Simulation summary

niobium(V) fluoride (NbF$_{5}$) [#62] by r2SCAN+rVV10 => conduction-band effective mass along a 2.3 m_e, electron effective mass along the c axis 5.6 m_e
C$_{4}$H$_{18}$CaCl$_{2}$O$_{8}$ [#15] by r2SCAN+rVV10 => elastic modulus c$_{44}$ 12.2 GPa, elastic modulus c$_{55}$ 8.6 GPa, elastic modulus c$_{66}$ 7.7 GPa, elastic modulus c$_{15}$ -6.2 GPa, elastic modulus c$_{25}$ -3.8 GPa, elastic modulus c$_{35}$ -7.5 GPa
LaIr$_{2}$B$_{2}$ [#70] by DFT-r2SCAN => average interband ε₂ between 800 and 2500 nm 17
Sc3IrPd2 [Cmmm] by DFT-r2SCAN => hyperbolic bandwidth 0.00 eV, average interband ε₂ between 800 and 2500 nm 27
Gd$_{3}$Pt$_{2}$Tl$_{3}$ [#189] by DFT-r2SCAN => Gd 5d PDOS per atom integrated over occupied states 2.1, occupied Gd 5d band centre relative to E$_{F}$ -2.68 eV, Gd 4f PDOS per atom integrated over occupied states 7.1, occupied Gd 4f band centre relative to E$_{F}$ -5.48 eV, Pt 5d PDOS per atom integrated over occupied states 9.0, occupied Pt 5d band centre relative to E$_{F}$ -3.39 eV
SrS$_{4}$O$_{13}$ [#15] by DFT-r2SCAN => CBM effective mass 0.83 m_e
FrVTe2 [C2/c] by r2SCAN+rVV10 => electric field gradient V$_{zz}$ at Te -4.10 ×10²¹ V/m², asymmetry parameter of the electric field gradient at Te 0.77
CaBiO$_{3}$ [#12] by DFT-r2SCAN => E above hull 61 meV atom⁻¹, cohesive energy E$_{c}$ 4.53 eV atom⁻¹, theoretical density 6.69 g/cm3, formation energy per atom including spin-orbit coupling -1.857 eV atom⁻¹
Ca$_{2}$CuIrO$_{6}$ [#2] by r2SCAN+U => unsigned on-site spin magnetic moment (Cu, w/ SOC) 0.65 μ_B, unsigned on-site spin magnetic moment (Ir, w/ SOC) 1.02 μ_B
CePu$_{2}$S$_{3}$ [#164] by DFT-HSE06 => calculated band gap 0.00 eV
C$_{10}$H$_{13}$BrO$_{4}$S [#2] by r2SCAN+rVV10 => S 3p PDOS per atom integrated over occupied states 1.7, DOS-weighted average of E − E$_{VBM}$ over occupied S 3p states -6.45 eV, Br 4p PDOS per atom integrated over occupied states 5.1, DOS-weighted average of E − E$_{VBM}$ over occupied Br 4p states -1.50 eV
Cr₂K₃O₈Rb [No. 164] by DFT-r2SCAN => ⟨q$_{Bader}$⟩(Rb) 0.88 e, ⟨q$_{Bader}$⟩(K) 0.89 e, ⟨q$_{Bader}$⟩(Cr) 2.17 e, ⟨q$_{Bader}$⟩(O) -0.99 e
ScVN$_{2}$ [#194] by DFT-r2SCAN => closest V–N contact distance 2.10 angstrom, closest Sc–N contact distance 2.17 angstrom
CaLa2SnO6 [R3] by r2SCAN shifted to the HSE06 gap => energy at which direct absorption first reaches 1 per micrometre 5.83 eV, calculated absorption onset relative to the band gap 0.29 eV, energy at which direct absorption first reaches 10 per micrometre 6.11 eV, direct-transition absorption coefficient α(589 nm) 0.00 per μm, η$_{max}$ of an ideal 0.5 μm thick solar cell (direct transitions only) 0.0 %
PbFe$_{2}$PaO$_{8}$ [#119] by r2SCAN+U => Pb 6s PDOS per atom integrated over occupied states 1.0, occupied Pb 6s band centre relative to E$_{F}$ -7.15 eV, Pb 6p PDOS per atom integrated over occupied states 0.8, occupied Pb 6p band centre relative to E$_{F}$ -3.98 eV, Fe 3d PDOS per atom integrated over occupied states 5.7, occupied Fe 3d band centre relative to E$_{F}$ -5.19 eV
Fr$_{2}$GdF$_{6}$ [#189] by DFT-r2SCAN => formation energy from the elements -3.19 eV atom⁻¹
CaZr2Pd9 [P4/mmm] by DFT-r2SCAN => formation energy from the elements -0.77 eV atom⁻¹
Li$_{2}$Al$_{2}$SeS$_{3}$ [#5] by r2SCAN + SOC => depth of the split-off band below the valence-band maximum 0.18 eV, spin splitting of the valence band 0.00 meV, valence-band spin-splitting coefficient α 0.10 eV Å, spin-splitting energy ΔE (CB) 0.00 meV
ZrCoAl [Pnma] by DFT-r2SCAN => interband ε$_{2}$ at 0.5 eV 54, interband ε$_{2}$ at 0.75 eV 62, interband ε$_{2}$ at 1 eV 42, interband ε$_{2}$ at 1.25 eV 38, interband ε$_{2}$ at 1.5 eV 33, interband ε$_{2}$ at 2 eV 26
ZrCo$_{3}$Si$_{2}$ [#12] by DFT-r2SCAN => formation energy from the elements -0.59 eV atom⁻¹
Sc$_{2}$Pd$_{2}$Ge [#15] by DFT-r2SCAN => Re(ε) at 633 nm -2.7, dielectric loss factor ε″ at 633 nm wavelength 18
La$_{2}$MgPd [#123] by DFT-r2SCAN => La 5d PDOS per atom integrated over occupied states 2.4, occupied La 5d band centre relative to E$_{F}$ -1.61 eV, La 4f PDOS per atom integrated over occupied states 0.2, occupied La 4f band centre relative to E$_{F}$ -1.41 eV, Pd 4d PDOS per atom integrated over occupied states 9.2, occupied Pd 4d band centre relative to E$_{F}$ -3.18 eV
Ca$_{5}$Ag$_{4}$Al [#123] by DFT-r2SCAN => spectral position of the reflectivity minimum 440 nm, reflectivity at the bottom of the spectral dip 45 %
CaPd$_{2}$In$_{7}$ [#139] by DFT-r2SCAN => ⟨q$_{Bader}$⟩(Ca) 1.28 e, ⟨q$_{Bader}$⟩(Pd) -0.91 e, ⟨q$_{Bader}$⟩(In) 0.08 e